Crystal & System & Method & Remark & Bond distance of the new Si-N bond in the final state [Å] \\
\hline
amorphous Si3N4 with 4.3 NH2 and 4.3 NH per 100 Å² of surface & reaction NH2* + aniline → NHPh* + NH3, in-plane cell area 1.16 nm² & r²SCAN+rVV10 & its edge-sharing tetrahedra may be unusually reactive; one patch of a glass that a learned potential made; the slab has a lower form & 1.72 \\
α-cristobalite SiO2(101) slab with 4.9 Si-H terminations per nm² of surface & reaction Si-H* + SiMe3(NMe2) → Si-NMe2* + SiHMe3 (SiMe3(NMe2) = (dimethylamino)trimethylsilane), in-plane cell area 1.63 nm² & r²SCAN+rVV10 & - & 1.69 \\